Computed values

We ran DFT (PBEsol) on MnTaTi (#107) and found that its frequency of the lowest Γ-point optical mode (negative values denote imaginary frequencies) is 183.5 cm^-1.
We ran r2SCAN meta-GGA on the neutral point defect Cuᵢ in CrCuSrS₃ (#11) (24-atom cell) (remark: doubtful: the moment doesn't fit the electron count, so bands are partly filled on this k-mesh) and found that its total spin magnetic moment of the cell is 12.85 μ_B and its maximum site-projected spin moment is 3.185 μ_B.
When the AgNbHf (100) surface (#129) (6.8 Å film) is calculated with r²SCAN+SOC, the D(E) averaged from about 0.2 eV below to about 0.2 eV above EF is 1.023 states/eV per atom.
We ran vdW-DF-cx on the neutral point defect v_Al (site 4 of 5) in Al₇AgLa₂ (#99) (40-atom cell) and found that its D(E) averaged from about 0.4 eV below to about 0.4 eV above EF is 0.357 states/eV per atom.
We ran r²SCAN+D3(BJ) on VNb₂S₆ (#8) and found that its D(E) averaged from about 0.4 eV below to about 0.4 eV above EF is 0.293 states/eV per atom, its spin polarisation near the Fermi level is -58.04 %, its Voigt–Reuss–Hill shear modulus is 30.32 GPa, its VRH Young's modulus is 75.32 GPa, its maximum site-projected spin moment is 1.405 μ_B and its Poisson's ratio νH in the Hill approximation is 0.242.
We ran r²SCAN+SOC on the Cd₂Au₄Ca (100) surface (#139) (7.1 Å film) and found that its computed bandgap is 0.00 eV.
We ran WC on the Sb₄SeTe₅ (100) surface (#44) (6.5 Å film) and found that its D(E) averaged from about 0.2 eV below to about 0.2 eV above EF is 0.412 states/eV per atom.
When the Pt₂ZrHfLa₂ (001) surface (#72) (4.7 Å film) is calculated with r²SCAN+SOC, the work function φ is 2.79 eV.
We ran HSE06 hybrid DFT on the (010) surface of Zr2AlSi2 (C2/c) (10.4 Å film) and found that its D(E) averaged from about 0.2 eV below to about 0.2 eV above EF is 0.345 states/eV per atom.
We ran r²SCAN0 on the point defect Ta_Mo in MoInO₄F (#12) (1 in 4) and found that its computed widest band gap in the vicinity of the Fermi level is 3.252 eV, its computed energy gap between occupied and unoccupied states is 3.213 eV, its total spin magnetic moment of the cell is 1 μ_B and its maximum site-projected spin moment is 0.730 μ_B.
We ran r2SCAN meta-GGA on the neutral point defect Sb_In (site 5 of 5) in Al₃In₅As₆Sb₂ (#1) (32-atom cell, from the pure elements) and found that its defect formation energy is 2.15 eV.
We ran HSE06 hybrid DFT on the point defect In_Sn in SnRh₂Y (#139) (1 in 8) (remark: doubtful: it includes the strain energy of another functional's geometry) and found that its substitutional energy is 0.13 eV.